Computed values

We ran r2SCAN meta-GGA on rhombohedral B$_{12}$BrCs$_{3}$H$_{12}$ [R$\bar{3}$m, no. 166] and found that its u$_{rms}$,∥c(Br, 298 K) is 0.172 Å and its √⟨u_⊥c²⟩ of Br at 298 K is 0.158 Å.
We ran r²SCAN+rVV10 on rhombohedral S$_{2}$TlTm [R$\bar{3}$m, no. 166] and found that its u$_{rms}$,∥c(Tl, 298 K) is 0.159 Å, its √⟨u_⊥c²⟩ of Tl at 298 K is 0.142 Å, its u$_{rms}$,∥c(Tm, 298 K) is 0.096 Å, its √⟨u_⊥c²⟩ of Tm at 298 K is 0.080 Å, its u$_{rms}$,∥c(S, 298 K) is 0.094 Å and its √⟨u_⊥c²⟩ of S at 298 K is 0.090 Å.
When orthorhombic Br$_{2}$O$_{2}$Pb$_{3}$ [Pnma, no. 62] is calculated with r²SCAN+rVV10 (remark: without LO-TO splitting), the highest-frequency Γ mode without LO–TO splitting is 489 1/cm.
When BaRh2Si9 [C2/c] is calculated with r²SCAN with spin–orbit coupling (remark: The undoped crystal's own electrons and holes change the coefficient by 10 μV/K or more up to 10¹⁹ per cm³ at 300 K, up to 10²⁰ at 600 K and up to 10²⁰ at 900 K, and the second set's often at heavier doping and lower temperature too. Those values hang on the gap, and on giving electrons and holes the same relaxation time. HSE06 gives these bands a gap of 0.33 eV), the intrinsic carrier conc. (T = 300 K) is 2e+18 per cm³, the intrinsic carrier conc. (T = 600 K) is 2.6e+19 per cm³ and the intrinsic carrier conc. (T = 900 K) is 8.3e+19 per cm³.
We ran r²SCAN and HSE06 on trigonal F$_{6}$NbRb$_{2}$ [P$\bar{3}$m1, no. 164] and found that its ν of the strongest IR band is 520 1/cm, its intensity of the strongest IR band is 1184 km/mol, its combined IR intensity of all vibrational modes is 2128 km/mol and its frequency of the highest polar LO mode is 607 1/cm.
When orthorhombic K$_{2}$Nb$_{5}$O$_{15}$Y [Cmmm, no. 65] is calculated with r2SCAN meta-GGA, the volume per atom is 13.4 Å3/atom.
When electrons in La5AgSe8 [I-4] is calculated with r²SCAN with spin–orbit coupling, the thermoelectric power (TEP) at 600 K with doping of 1e+18 per cubic centimetre is -568 μV K⁻¹, the thermoelectric power (TEP) at 600 K with doping of 1e+19 per cubic centimetre is -371 μV K⁻¹, the thermoelectric power (TEP) at 600 K with doping of 1e+20 per cubic centimetre is -190 μV K⁻¹ and the thermoelectric power (TEP) at 600 K with doping of 1e+21 per cubic centimetre is -88 μV K⁻¹.
When rhombohedral BiFe$_{2}$InO$_{6}$ [R3, no. 146] is calculated with r²SCAN+U, the highest lattice vibrational frequency is 651 1/cm, the frequency of the highest longitudinal optical (LO) mode at the Γ point is 651 1/cm, the ⟨ω$_{ph}$⟩ is 313 1/cm, the T$_{D}$ derived from the average phonon frequency is 600 K, the widest gap in the phonon density of states is 18 1/cm and the zero-point energy (ZPE) is 58.1 meV atom⁻¹.